At the DFT-r2SCAN level, the Σ59 (553)[1-10] symmetric tilt grain boundary in rock-salt TiN (remark: not checked against measurements) shows a separation energy per unit area with respect to the crystal's relaxed free surfaces of 3.94 J/m² and a bulk work of separation W_sep for the same planes as the GB of 6.42 J/m².